Crystal  Space group  System  Functional  V/N [Å^3/atom]
IrPt3GeSi3  Pm, #6  -  PET-OMat-S (machine-learned potential)  15.4
NbTaAg2  Imm2  at 3 GPa  PBEsol  17.1